Computed values

Compound	Symmetry	System	Theory	Remark	Result
Ni3AgZn4	Cmmm	(010) surface, 18.0 Å film	LDA	doubtful: it includes the strain energy of another functional's geometry	γ_surf 2.19 J/m^2
vaesite (NiS2)	-	(001) surface plane, 5.5-Å-thick slab	GGA-PBE	-	work function Φ 5.09 eV
NiFe	C2/m	(001) surface, 8.5 Å film	r²SCAN	-	work function Φ 4.12 eV
SrCaHfZrO6	I-4	-	GGA-PBE	-	effective mass of electrons 0.87 m_0